Computed values

Ba2CdAs2 in Cmc21 | r2SCAN and r2SCAN+rVV10 (remark: signs depend on the cell's orientation) | electrons' part of the Pockels coefficient (r13) 0.47 pm/V | electrons' part of the Pockels coefficient (r33) 0.83 pm/V | electrons' part of the Pockels coefficient (r51) 0.48 pm/V | electrons' part of the Pockels coefficient (r23) -0.21 pm/V | electrons' part of the Pockels coefficient (r42) -0.20 pm/V
ZnMg2SeS2 in Cmc2_1, No. 36 | r²SCAN (remark: signs depend on the cell's orientation) | electrons' part of the Pockels coefficient (r42) 0.43 pm/V | electrons' part of the Pockels coefficient (r23) 0.45 pm/V | electrons' part of the Pockels coefficient (r51) 0.37 pm/V | electrons' part of the Pockels coefficient (r33) -0.69 pm/V | electrons' part of the Pockels coefficient (r13) 0.38 pm/V
InNbB2O6 in Pmn21 | r²SCAN (remark: signs depend on the cell's orientation) | electrons' part of the Pockels coefficient (r51) -1.32 pm/V | electrons' part of the Pockels coefficient (r33) -0.45 pm/V | electrons' part of the Pockels coefficient (r42) 0.05 pm/V | electrons' part of the Pockels coefficient (r23) 0.04 pm/V | electrons' part of the Pockels coefficient (r13) -1.26 pm/V
CaLa4Si3O13 in P63 | r²SCAN (remark: signs depend on the cell's orientation) | electrons' part of the Pockels coefficient (r33) 0.30 pm/V | electrons' part of the Pockels coefficient (r13) -0.16 pm/V | electrons' part of the Pockels coefficient (r41) 0.00 pm/V | electrons' part of the Pockels coefficient (r51) -0.16 pm/V
ordered Cd0.5Zn0.5Se in P-4m2, No. 115 | r2SCAN and r2SCAN+rVV10 (remark: signs depend on the cell's orientation) | electrons' part of the Pockels coefficient (r51) 2.52 pm/V | electrons' part of the Pockels coefficient (r13) 2.54 pm/V
Na2In2SiS6 in Cc | r²SCAN (remark: signs depend on the cell's orientation) | electrons' part of the Pockels coefficient (r11) -0.96 pm/V | electrons' part of the Pockels coefficient (r53) 0.92 pm/V | electrons' part of the Pockels coefficient (r31) 0.83 pm/V | electrons' part of the Pockels coefficient (r51) -0.45 pm/V | electrons' part of the Pockels coefficient (r23) -0.53 pm/V | electrons' part of the Pockels coefficient (r33) 1.22 pm/V
Bi2Rh2NbY in Pmn2_1, No. 31 | r²SCAN (remark: signs depend on the cell's orientation) | electrons' part of the Pockels coefficient (r51) -2.34 pm/V | electrons' part of the Pockels coefficient (r13) -2.37 pm/V | electrons' part of the Pockels coefficient (r42) 1.89 pm/V | electrons' part of the Pockels coefficient (r23) 1.94 pm/V | electrons' part of the Pockels coefficient (r33) 0.30 pm/V
γ-manganese tetraphosphide | r²SCAN (remark: signs depend on the cell's orientation) | electrons' part of the Pockels coefficient (r33) -1.21 pm/V | electrons' part of the Pockels coefficient (r31) -0.74 pm/V | electrons' part of the Pockels coefficient (r53) -0.77 pm/V | electrons' part of the Pockels coefficient (r11) -0.53 pm/V | electrons' part of the Pockels coefficient (r23) -0.26 pm/V | electrons' part of the Pockels coefficient (r42) -0.24 pm/V
ordered Sr0.5Ca0.5Te0.5Se0.5 in R3m, No. 160 | r2SCAN and r2SCAN+rVV10 (remark: signs depend on the cell's orientation) | electrons' part of the Pockels coefficient (r33) 0.03 pm/V | electrons' part of the Pockels coefficient (r13) -0.02 pm/V | electrons' part of the Pockels coefficient (r22) 0.01 pm/V | electrons' part of the Pockels coefficient (r51) -0.02 pm/V
ZrP2Se6 in R3, No. 146 | r2SCAN and r2SCAN+rVV10 (remark: signs depend on the cell's orientation) | electrons' part of the Pockels coefficient (r22) -0.32 pm/V | electrons' part of the Pockels coefficient (r33) -0.21 pm/V | electrons' part of the Pockels coefficient (r41) 0.00 pm/V | electrons' part of the Pockels coefficient (r11) -0.09 pm/V | electrons' part of the Pockels coefficient (r51) 0.12 pm/V | electrons' part of the Pockels coefficient (r13) 0.08 pm/V
magnesium orthostannate in P4_122, No. 91 | r²SCAN (remark: signs depend on the cell's orientation) | electrons' part of the Pockels coefficient (r41) 0.00 pm/V
Zn2MoO4(TeO3) in P21 | r²SCAN (remark: signs depend on the cell's orientation) | electrons' part of the Pockels coefficient (r32) 0.12 pm/V | electrons' part of the Pockels coefficient (r43) 0.12 pm/V | electrons' part of the Pockels coefficient (r52) -0.17 pm/V | electrons' part of the Pockels coefficient (r41) -0.17 pm/V | electrons' part of the Pockels coefficient (r12) 0.27 pm/V | electrons' part of the Pockels coefficient (r63) -0.17 pm/V